Computed values

We ran r2SCAN+D4 on Ga<sub>2</sub>STe<sub>2</sub> (space group #9) and found that its ⟨ε<sub>∞</sub>⟩ is 7.485 and its directionally averaged long-wavelength refractive index is 2.736.

We ran PBEsol on Mg<sub>2</sub>Hf<sub>3</sub>GeO<sub>10</sub> (space group #8) and found that its ⟨ε<sub>∞</sub>⟩ is 3.880 and its directionally averaged long-wavelength refractive index is 1.970.

We ran LDA on SrNiSeO<sub>6</sub> (space group #149) (with the lattice vectors of SrNiTeO<sub>6</sub>) (remark: doubtful) and found that its ⟨ε<sub>∞</sub>⟩ is 6.229 and its directionally averaged long-wavelength refractive index is 2.496.

We ran HLE16 on AgIn<sub>2</sub>AlF<sub>6</sub> (space group #225) and found that its ⟨ε<sub>∞</sub>⟩ is 2.695, its directionally averaged long-wavelength refractive index is 1.642 and its optical birefringence (extraordinary minus ordinary) is 0.000.

When orthorhombic perovskite lanthanum indate (uniaxially strained by -2.25% along [100]) is calculated with r2SCAN+D4, the ⟨ε<sub>∞</sub>⟩ is 4.471 and the directionally averaged long-wavelength refractive index is 2.115.

When MgZn<sub>2</sub>F<sub>6</sub> (space group #162) (external pressure of 16 GPa) is calculated with r2SCAN+D4, the ⟨ε<sub>∞</sub>⟩ is 2.304, the directionally averaged long-wavelength refractive index is 1.518 and the optical birefringence (extraordinary minus ordinary) is -0.040.

When Cs<sub>4</sub>AuBr<sub>3</sub> (space group #65) is calculated with r²SCAN, the ⟨ε<sub>∞</sub>⟩ is 2.689 and the directionally averaged long-wavelength refractive index is 1.640.

We ran PBEsol on Li<sub>3</sub>Au<sub>3</sub>HF<sub>5</sub> (space group #8) (remark: doubtful) and found that its ⟨ε<sub>∞</sub>⟩ is 8.717 and its directionally averaged long-wavelength refractive index is 2.952.

When ordered In<sub>0.5</sub>Ga<sub>0.5</sub>BN<sub>2</sub> (space group #160) is calculated with PBEsol (remark: doubtful), the ⟨ε<sub>∞</sub>⟩ is 6.981 and the directionally averaged long-wavelength refractive index is 2.642.

We ran PBEsol on BaPb2V6O18 (space group C2) and found that its ⟨ε<sub>∞</sub>⟩ is 4.502 and its directionally averaged long-wavelength refractive index is 2.122.

When CsAgCdSe<sub>2</sub> (space group #67) is calculated with r2SCAN+D3(BJ)-ATM, the ⟨ε<sub>∞</sub>⟩ is 4.948 and the directionally averaged long-wavelength refractive index is 2.224.

When MgB<sub>2</sub>Se<sub>3</sub>S (space group #8) is calculated with PBEsol, the ⟨ε<sub>∞</sub>⟩ is 6.726 and the directionally averaged long-wavelength refractive index is 2.593.

When FrNaTe (space group #129) is calculated with r2SCAN+D4, the ⟨ε<sub>∞</sub>⟩ is 4.155, the directionally averaged long-wavelength refractive index is 2.038 and the optical birefringence (extraordinary minus ordinary) is -0.023.

When HfSnO<sub>4</sub> (space group #119) is calculated with PBEsol, the ⟨ε<sub>∞</sub>⟩ is 4.178, the directionally averaged long-wavelength refractive index is 2.044 and the optical birefringence (extraordinary minus ordinary) is 0.013.

We ran PBEsol on B<sub>3</sub>As<sub>2</sub>Sb (space group #44) (under biaxial strain of +2.4% in the (010) plane, other dimensions fixed) (remark: doubtful) and found that its ⟨ε<sub>∞</sub>⟩ is 10.89 and its directionally averaged long-wavelength refractive index is 3.299.

When CsMgAuSe<sub>2</sub> (space group #67) is calculated with r²SCAN, the ⟨ε<sub>∞</sub>⟩ is 4.658 and the directionally averaged long-wavelength refractive index is 2.158.

When LiSb<sub>3</sub>O<sub>4</sub>I<sub>2</sub> (space group #38) is calculated with AK13, the ⟨ε<sub>∞</sub>⟩ is 6.108 and the directionally averaged long-wavelength refractive index is 2.471.

When CdMg4O5 (space group I-4m2) (+6.75% shear strain between [001] and [100]) is calculated with LDA, the ⟨ε<sub>∞</sub>⟩ is 3.557 and the directionally averaged long-wavelength refractive index is 1.886.

We ran HLE16 on Li<sub>3</sub>GaI<sub>4</sub> (space group #139) and found that its ⟨ε<sub>∞</sub>⟩ is 3.998 and its directionally averaged long-wavelength refractive index is 2.000.

When MgAl<sub>2</sub>GeO<sub>6</sub> (space group #146) is calculated with EV93, the ⟨ε<sub>∞</sub>⟩ is 3.324, the directionally averaged long-wavelength refractive index is 1.823 and the optical birefringence (extraordinary minus ordinary) is -0.021.

We ran PBEsol on BaAg<sub>2</sub>SiS<sub>2</sub>Te<sub>2</sub> (space group #5) (under biaxial strain of +2.4% in the (001) plane, other dimensions fixed) (remark: doubtful) and found that its ⟨ε<sub>∞</sub>⟩ is 8.208 and its directionally averaged long-wavelength refractive index is 2.865.

We ran PBEsol on BaO4IBr (space group Aea2) and found that its ⟨ε<sub>∞</sub>⟩ is 4.059 and its directionally averaged long-wavelength refractive index is 2.015.

We ran r2SCAN+D3(BJ)-ATM on Al5P2As3 (space group I-4m2) (+2% biaxial strain in the (110) plane) and found that its ⟨ε<sub>∞</sub>⟩ is 7.927 and its directionally averaged long-wavelength refractive index is 2.816.

We ran PBEsol on Sn<sub>4</sub>RuP<sub>4</sub> (space group #1) (remark: doubtful) and found that its ⟨ε<sub>∞</sub>⟩ is 20.66 and its directionally averaged long-wavelength refractive index is 4.545.